clean Ru(0001), S atom (bonded to 3 Ru of the surface) of reacted COS (split into CO (on Ru) and S (on Ru)), areal coverage of 0.99 per square nanometer
functional: PBEsol ΔSCF on r²SCAN+rVV10 geometries
remark: its lab check passed, but had no case like this; other products may be lower
S 2p3/2 core-electron binding energy (CEBE) from E<sub>F</sub> on a scale anchored to one measured line: 161.68 eV

Ru4Al3B2 in P4/mmm, r2SCAN structure
functional: LAK + Boltzmann transport with a constant mean free path
remark: not checked against measurements
transverse ordinary magnetoresistance Δρ/ρ<sub>0</sub> (three-axis mean, B × mean free path = 100 T·nm): 2.9 %
transverse ordinary magnetoresistance Δρ/ρ<sub>0</sub> (three-axis mean, B × mean free path = 1000 T·nm): 70 %
three-axis-averaged longitudinal orbital magnetoresistance at Bλ = 100 T·nm: 0.61 %
three-axis-averaged longitudinal orbital magnetoresistance at Bλ = 1000 T·nm: 7.5 %

gas-phase conversion of SnCl<sub>4</sub> to Sn(SiH<sub>3</sub>)Cl<sub>3</sub> via silylation by SiH<sub>4</sub> with release of HCl
functional: ωB97M-V//ωB97X-D3(BJ)
remark: not checked against measurements
ΔH<sub>r</sub>(T = 298 K): 32.5 kJ mol⁻¹
ΔG of reaction at 100 °C and 1 bar: 25.1 kJ mol⁻¹
ΔG of reaction at 200 °C and 1 bar: 23.5 kJ mol⁻¹
ΔG of reaction at 300 °C and 1 bar: 21.8 kJ mol⁻¹
ΔG of reaction at 400 °C and 1 bar: 20.1 kJ mol⁻¹

(O<sub>2</sub>)_i in low-density a-InGaZnO<sub>4</sub> (ρ = 5.24 g cm⁻³), site beside a cavity, triplet O<sub>2</sub> when q = 0, no metal–O bond at either end
functional: r²SCAN
remark: a learned potential made the glass; not checked against measurements, and a related check on crystals missed; one site in one model
effective U parameter (correlation energy): -0.12 eV

aqueous conversion of [Ti(C8H5O4)(OH)3(H2O)2] (octahedral, singlet, ligand bound by 1 carboxyl O, protonated at carboxyl O) to [Ti(C8H5O4)(OH)3(H2O)] (octahedral, singlet, ligand bound by 2 carboxyl O, protonated at carboxyl O), balanced by liquid water; ligand, in any protonation state: phthalate
functional: ωB97M-V/SMD//B3LYP-D4 with 12 explicit outer waters and a learned potential's vibrations
remark: not checked against measurements; unsure by about 10 kJ/mol
standard ΔG at 25 °C: 11.0 kJ mol⁻¹

gaseous SeBr4, name: selenium tetrabromide
functional: binary-encounter-Bethe (BEB) theory on Hartree-Fock orbitals with an ωB97M-V threshold
remark: not checked against measurements
70 eV total electron ionisation (EI) cross-section: 19.1 Å²
100 eV total electron ionisation (EI) cross-section: 17.9 Å²
200 eV total electron ionisation (EI) cross-section: 13.3 Å²
500 eV total electron ionisation (EI) cross-section: 7.45 Å²
1000 eV total electron ionisation (EI) cross-section: 4.42 Å²

amorphous Al<sub>2</sub>O<sub>3</sub> capacitor with Mo(110) electrodes and 6.2 excess O atoms per nm², O atom (bonded to 1 Al at 1.75 Å and 2 Mo at 2.01 to 2.20 Å; 1.7 Å into the amorphous Al2O3 from the electrode's outer plane) in a stack
functional: LAK ΔSCF on r²SCAN geometries
remark: atoms' shifts narrowly missed their lab check; one small model of the interface; the stack has a lower, rebuilt form; the shift's zero is unsure by a few tenths of an eV
ΔBE(O 1s) vs. the mean in amorphous Al<sub>2</sub>O<sub>3</sub> at 3–5.5 Å from the metal: -1.94 eV

Si-doped m-HfO<sub>2</sub> (P21/c), 6.25 cat% Si, on a (001) polar-phase template at -2% epitaxial strain, in its own energetically favored orientation, one Hf<sub>30</sub>Si<sub>2</sub>O<sub>64</sub> quasirandom configuration
functional: GGA-PBEsol
remark: not checked against measurements
smallest of the three pseudocubic lattice parameters: 4.888 angstrom
b<sub>pc</sub> (a<sub>pc</sub> ≤ b<sub>pc</sub> ≤ c<sub>pc</sub>): 5.159 angstrom
longest pseudocubic lattice parameter: 5.316 angstrom

AbA-BcB stacking configuration of an R-type MoSe<sub>2</sub>-on-WSe<sub>2</sub> bilayer, stacking listed bottom to top, anions in uppercase, strained to a common in-plane lattice constant, symmetric dual-gate doping, electronic temperature 300 K, fixed atomic positions
functional: rev-vdW-DF2 with spin-orbit coupling
remark: not checked against measurements
p_1/p<sub>tot</sub> (layers numbered from the bottom) at hole doping p<sub>tot</sub> = 3×10¹³ cm⁻²: 0.74
p_2/p<sub>tot</sub> (layers numbered from the bottom) at hole doping p<sub>tot</sub> = 3×10¹³ cm⁻²: 0.26
p_1/p<sub>tot</sub> (layers numbered from the bottom) at hole doping p<sub>tot</sub> = 1×10¹³ cm⁻²: 0.89
p_2/p<sub>tot</sub> (layers numbered from the bottom) at hole doping p<sub>tot</sub> = 1×10¹³ cm⁻²: 0.11
p_1/p<sub>tot</sub> (layers numbered from the bottom) at hole doping p<sub>tot</sub> = 0.3×10¹³ cm⁻²: 0.96
p_2/p<sub>tot</sub> (layers numbered from the bottom) at hole doping p<sub>tot</sub> = 0.3×10¹³ cm⁻²: 0.04

W(110), with half a layer of O in threefold hollows (2×1), recoil ejection of O from the surface, momentum imparted along the outward normal to the topmost atom, O, held to the surface by 3 O-W bonds, 1.13 nm² surface cell at 0 K
functional: r²SCAN molecular dynamics
remark: this method missed its lab check on differences between elements' cohesive energies
critical recoil energy: 7.56 eV
ratio of the recoil energy threshold to the removal energy with atoms held fixed: 1.02

amorphous Si<sub>3</sub>N<sub>4</sub> with surface densities of 4.3 NH<sub>2</sub> and 4.3 NH per nm², reaction NH2* + Si(OH)(OtBu)3 → C12H27O4Si* + NH3 (Si(OH)(OtBu)3 = tris(tert-butoxy)(hydroxy)silane), 1.16 nm² periodic slab model
functional: ωB97M-V//r²SCAN+rVV10
remark: r2SCAN+rVV10 missed its lab check on barriers; a lower path may exist; crowded by its periodic images; its edge-sharing tetrahedra may be unusually reactive; one patch of a glass that a learned potential made; the slab has a lower form
activation energy E<sub>a</sub> referenced to the adsorbed state: 1.13 eV
transition-state energy relative to the separated reactants: -0.38 eV

dangling bond on a Si atom with two Si-Ge bonds and one Si-O bond near the interface of a HfO<sub>2</sub>/SiO<sub>2</sub> gate stack on Si<sub>0.75</sub>Ge<sub>0.25</sub>(001) pseudomorphically strained to Si, 0.4 Å into the Si0.75Ge0.25 from interface 4, the lower (001) face of Si0.75Ge0.25 against SiO2, total charge 0, reaction: Si• + NH3 → Si-NH2 + H
functional: HSE
remark: one path at one site in one model; the bonds that change differ from those named; the released atom ends up bonded, not free; a doubtful saddle; no saddle lies above both ends; not checked against measurements
E<sub>TS</sub> − E(DB⁰) − E(NH<sub>3</sub>, gas): 0.29 eV

Cl-terminated Si(100)-(2×1) (one Cl per dimer atom), etch step (*Si)2(*SiCl)CCl + HCl(g) → (*Si)(*SiCl)CHCl + *SiCl (HCl breaking the C-Si back bond; C in place of the reacting Si atom), lateral cell size: 1.18 nm²
functional: RPBE//r²SCAN+rVV10
remark: not checked against measurements
reactant adsorption energy (negative if bound): 0.06 eV
reaction energy from separated reactants to product: 0.66 eV

Hf in place of one Sc atom 2.6 Å below the Al/Sc-terminated Al3Sc(111) surface
functional: rev-vdW-DF2
Δz of Hf from the topmost clean-surface atoms (positive outward): -2.63 angstrom
off-site displacement of Hf: 0.04 angstrom
distance from the hafnium atom to its nearest aluminum neighbor: 2.85 angstrom
net Bader charge of Hf: 0.64 e
Δr<sub>max</sub> (host atoms): 0.03 angstrom

the first intermediate in the aqueous cleavage of the Si-Si bond of SiH(GeH3)(SiH3)-SiH3 (a cluster model of SiGe) by F⁻, 3 further explicit waters, etchant at 1 mol/L, associative path; at this point: adduct
functional: ωB97M-V/SMD//B3LYP-D4
Wiberg bond index (WBI) for the Si-Si bond to the departing group: 0.98
IAO atomic charge at the Si centre: 0.38 e
IAO partial charge of the leaving silicon atom: 0.36 e
new-bond Si–F Wiberg index: 0.27

CHOH* → CH* + OH* on Ni(111)
functional: harmonic transition-state theory on rev-vdW-DF2
remark: this method missed its lab check on barriers
log10 of the rate constant of the forward reaction in s⁻¹ at 200 °C: 5.7
log10 of the rate constant of the forward reaction in s⁻¹ at 300 °C: 6.9
log10 of the rate constant of the forward reaction in s⁻¹ at 400 °C: 7.8
common logarithm of the rate constant of the back reaction in s⁻¹ per site, at 300 °C and unit coverages: 0.5

gas-phase EI fragmentation SiI<sub>3</sub> + e⁻ → [SiI<sub>2</sub>]⁺ + I + 2e⁻
functional: PBE0-D3(BJ)//ωB97X-D3(BJ)
remark: not checked against measurements
E<sub>th</sub> (thermochemical, 0 K): 10.34 eV

PtAl in P2<sub>1</sub>3, free-standing [111] NW (diameter 1.46 nm), 98-atom Al<sub>49</sub>Pt<sub>49</sub> repeat unit
functional: r²SCAN
average bond length change upon relaxation from the ideal cut: -1.0 %
maximum internuclear distance across the wire: 13.5 angstrom

IrAl in Pm-3m, free-standing [110] NW (diameter 0.57 nm), 8 atoms per unit cell, composition Al<sub>4</sub>Ir<sub>4</sub>, T = 300 K, transport along the wire axis
functional: RPBE on rescaled r²SCAN geometries
remark: not checked against measurements
conductance in the ballistic limit (Fermi energy shifted by -0.2 eV): 2.26 G₀
conductance in the ballistic limit (Fermi energy shifted by -0.1 eV): 1.23 G₀
conductance in the ballistic limit (Fermi energy shifted by +0.1 eV): 1.82 G₀
conductance in the ballistic limit (Fermi energy shifted by +0.2 eV): 3.70 G₀

a-SiO<sub>2</sub> with an OH site density of 4.1 sites/nm², reaction O-H* + HfCp2Me2 → O-Hf(C5H5)2Me* + CH4 (HfCp2Me2 = bis(cyclopentadienyl)dimethylhafnium) at a full inhibitor layer of trimethoxy(propyl)silane (bound by Si(nPr)(OMe)3 + H* → SiC5H13O2* + CH4O; 2.8 per nm²), less one molecule per cell,, lateral cell area 1.45 nm², under 10 Pa of gas
functional: transition-state theory on HSE06-D3(BJ)//r²SCAN+rVV10
remark: not checked against measurements; one patch of a glass that a learned potential made; the slab has a lower form; with estimated vibrations
Arrhenius activation energy of the reaction from the adsorbed state at 250 °C: 0.95 eV
log k (base 10, k in s⁻¹) for the surface reaction from the adsorbed state at 250 °C: 1.8
log10 of the backward rate constant (s⁻¹) at 250 °C: -12.6
Arrhenius activation energy for desorption of the gaseous product at 250 °C: 0.22 eV
log10 of the desorption rate constant of the gaseous product in s⁻¹ at 250 °C: 10.4
log10 of the reactive sticking coefficient at 250 °C: -9.0

gas-phase dissociative electron attachment e⁻ + Mg(SMe)2 → Mg(SMe)⁻ + SMe
functional: CCSD(T)//ωB97X-D3(BJ)
remark: not checked against measurements
E<sub>th</sub> (thermochemical, 0 K): 1.79 eV

vitreous HfSiO<sub>4</sub>, 5 cells, 108 atoms per cell
functional: r²SCAN+rVV10
remark: a learned potential made the glass
density: 5.44 g/cm³

AlN(10-10), with one NH2 on each top Al and one H on each top N, band of the scissor of NH2 bonded to Al (4 modes per cell) at the reacting site before the step N-H* + Hf(NMe2)4 → N-Hf(NMe2)3* + HNMe2, 0.9 nm² cell
functional: GGA-PBEsol
remark: not checked against measurements; rough, from few k-points
IR intensity per cell summed over both in-plane directions: 8.3 km/mol

c-In<sub>2</sub>O<sub>3</sub>, substitutional silicon on the indium site neighboring an indium vacancy defect, charge -2, on the In site with 6 O at 2.18 Å and the In site with 6 O at 2.13 to 2.23 Å, atom: In with 6 O at 2.07 to 2.41 Å, 3.3 Å from the defect
functional: r²SCAN ΔSCF
remark: such values missed their lab check, which had only other elements
indium 3d core-electron binding energy minus its value at the same site in the defect-free lattice: -0.72 eV
In 3d XPS chemical shift vs. the mean of all indium sites in the defect-free crystal: -0.71 eV
initial-state contribution to the In 3d core-level shift relative to the same site in the perfect crystal: -0.74 eV
final-state relaxation contribution to the In 3d BE shift from the perfect-lattice value at the same site: 0.02 eV